## AgTi (Pm-3m, cubic)
LDA results
average DOS within approximately ±0.2 eV of the Fermi level: 1.183 states/eV per atom
average band velocity magnitude at E_F: 2.625 10⁵ m/s
spin polarization around the Fermi energy: 0.94 %
maximum local spin moment: 0.730 Bohr magnetons

## CoPt2NiSi4 (Pm)
WC results
average DOS within approximately ±0.2 eV of the Fermi level: 0.298 states/eV per atom

## L21 AlFe2Mn
GGA-PBEsol results
remark: doubtful
average DOS within approximately ±0.2 eV of the Fermi level: 0.441 states/eV per atom
spin polarization around the Fermi energy: 82.52 %

## Ti2LaCsS6 (P-6m2, hexagonal)
r²SCAN results
average DOS within approximately ±0.2 eV of the Fermi level: 0.206 states/eV per atom

## β-brass (ZnCu) (Pm-3m, cubic)
PW91 results
average DOS within approximately ±0.2 eV of the Fermi level: 0.243 states/eV per atom
average band velocity magnitude at E_F: 13.74 10⁵ m/s

## In2Ni3Cu3Sb2 (Pmm2, orthorhombic), (001) biaxial strain, ε = -3.6%
GGA-PBEsol results
remark: doubtful: the k-mesh, or the interpolation on it, may be too coarse
average DOS within approximately ±0.2 eV of the Fermi level: 0.347 states/eV per atom

## In3SbTe6 (R3m, rhombohedral)
r2SCAN+D3(BJ) results
average DOS within approximately ±0.2 eV of the Fermi level: 0.196 states/eV per atom

## TiWN (Cm), -0.75% biaxial strain in the (001) plane
AM05 results
average DOS within approximately ±0.2 eV of the Fermi level: 0.361 states/eV per atom
strain-induced change in total energy: 2.039 meV/atom
direction-averaged in-plane stress σ_ip (positive for tension): -3.737 GPa

## NbOsO4 (Cmmm), -1% uniaxial strain along [100]
r²SCAN results
average DOS within approximately ±0.2 eV of the Fermi level: 0.508 states/eV per atom
strain-induced change in total energy: 1.382 meV/atom
σ (uniaxial, tension positive): -3.638 GPa

## Si3C (P2_1/m, monoclinic)
vdW-DF-cx results
average DOS within approximately ±0.2 eV of the Fermi level: 0.154 states/eV per atom

## beta-MnSe
RPBE results
remark: not the ground state
average DOS within approximately ±0.2 eV of the Fermi level: 0.319 states/eV per atom
average band velocity magnitude at E_F: 1.878 10⁵ m/s
spin polarization around the Fermi energy: -35.43 %
maximum local spin moment: 4.399 Bohr magnetons

## ordered Hf0.5Zr0.5 (P-6m2, hexagonal), (0001) biaxial strain, ε = +1%
GGA-PBE results
average DOS within approximately ±0.2 eV of the Fermi level: 0.882 states/eV per atom
average band velocity magnitude at E_F: 3.132 10⁵ m/s

## MoTaS4, 2D sheet, both in-plane lattice constants changed by +0.8%
GGA-PBEsol results
average DOS within approximately ±0.2 eV of the Fermi level: 0.432 states/eV per atom
strain-induced change in total energy: 1.602 meV/atom
average in-plane stress (tensile positive): 1.239 N/m

## Ga3ScB3 (R3m, rhombohedral)
GGA-PBEsol results
average DOS within approximately ±0.2 eV of the Fermi level: 0.356 states/eV per atom

## Ni2LaP2 (I4/mmm, tetragonal)
RPBE results
average DOS within approximately ±0.2 eV of the Fermi level: 0.366 states/eV per atom

## FeMnB2 (Amm2)
r²SCAN results
average DOS within approximately ±0.2 eV of the Fermi level: 0.405 states/eV per atom
average band velocity magnitude at E_F: 4.018 10⁵ m/s
spin polarization around the Fermi energy: -15.19 %
maximum local spin moment: 2.502 Bohr magnetons

## WTiSe2Te2 (P-6m2), +1.5% biaxial strain in the (0001) plane
LDA results
remark: doubtful: the average over energy may be far from the value at the Fermi level itself, and can even change the other way
average DOS within approximately ±0.2 eV of the Fermi level: 0.461 states/eV per atom

## IrAu (Pm-3m)
rSCAN results
average DOS within approximately ±0.2 eV of the Fermi level: 0.921 states/eV per atom
spin polarization around the Fermi energy: -8.50 %
maximum local spin moment: 0.836 Bohr magnetons

## Sn3CGe2 (I-4m2, tetragonal)
GGA-PBEsol results
average DOS within approximately ±0.2 eV of the Fermi level: 0.166 states/eV per atom

## PbSn2Si5 (Cmm2, orthorhombic)
r²SCAN results
average DOS within approximately ±0.2 eV of the Fermi level: 0.050 states/eV per atom

## Ti2CN (R-3m), +3% biaxial strain in the (0001) plane
LDA results
average DOS within approximately ±0.2 eV of the Fermi level: 0.330 states/eV per atom
average band velocity magnitude at E_F: 5.806 10⁵ m/s

## Al (Fm-3m), at 6 GPa
AM05 results
average DOS within approximately ±0.2 eV of the Fermi level: 0.359 states/eV per atom
average band velocity magnitude at E_F: 14.71 10⁵ m/s

## NiPtIrFe (P2/m, monoclinic)
GGA-PBEsol results
remark: not the ground state
average DOS within approximately ±0.2 eV of the Fermi level: 1.087 states/eV per atom
average band velocity magnitude at E_F: 3.402 10⁵ m/s
spin polarization around the Fermi energy: -26.53 %
maximum local spin moment: 2.754 Bohr magnetons

## η-Cu2In (P63/mmc), at 2.5 GPa
r²SCAN results
average DOS within approximately ±0.2 eV of the Fermi level: 0.182 states/eV per atom

## B2 AlNi, under uniaxial strain of +2% in the [111] direction
r²SCAN results
average DOS within approximately ±0.2 eV of the Fermi level: 0.399 states/eV per atom
average band velocity magnitude at E_F: 7.561 10⁵ m/s
strain-induced change in total energy: 4.332 meV/atom
σ (uniaxial, tension positive): 5.925 GPa

## Pd2Fe3 (I4/mmm, tetragonal)
GGA-PBEsol results
remark: doubtful
average DOS within approximately ±0.2 eV of the Fermi level: 0.769 states/eV per atom
spin polarization around the Fermi energy: -61.93 %
maximum local spin moment: 2.881 Bohr magnetons

## TaNbN2 (Imm2)
WC results
remark: doubtful
average DOS within approximately ±0.2 eV of the Fermi level: 0.067 states/eV per atom

## Pt3Gd (Pm-3m, cubic)
r²SCAN results
average DOS within approximately ±0.2 eV of the Fermi level: 0.643 states/eV per atom
average band velocity magnitude at E_F: 4.275 10⁵ m/s
spin polarization around the Fermi energy: 0.90 %
maximum local spin moment: 7.006 Bohr magnetons

## V2CaAs2 (P-3m1, trigonal), (0001) biaxial strain, ε = +1.5%
GGA-PBE results
average DOS within approximately ±0.2 eV of the Fermi level: 0.506 states/eV per atom
strain-induced change in total energy: 4.889 meV/atom
direction-averaged in-plane stress σ_ip (positive for tension): 2.656 GPa

## TiMo2N3 (P-6m2, hexagonal)
GGA-PBEsol results
average DOS within approximately ±0.2 eV of the Fermi level: 0.366 states/eV per atom
shear modulus (VRH average): 213.6 GPa
VRH Young's modulus: 531.7 GPa
C11: 624.1 GPa
C12: 165.4 GPa
C13: 206.2 GPa

## As (Pm-3m)
GGA-PBE results
remark: doubtful
average DOS within approximately ±0.2 eV of the Fermi level: 0.422 states/eV per atom

## ReSSe (P-3m1, trigonal), fixed WSSe cell
SCAN results
average DOS within approximately ±0.2 eV of the Fermi level: 0.650 states/eV per atom